Simulation summary

LiSnI3 (lithium tin iodide) (Cmc21)
functional: HSE06
volume: 42.0 Å³/atom

Mg3Ti2O7 (magnesium titanium oxide) (Cmc21)
functional: r²SCAN
magnetic moment: 0.00 μB per atom

ordered Sb2Te1.5S1.5 (R3m)
functional: r²SCAN+D4
volume: 28.6 Å³/atom

Sr2TmTaO6 (strontium thulium tantalum oxide) (Imm2), (010) facet
functional: r²SCAN
surface energy γ: 1.16 J m-2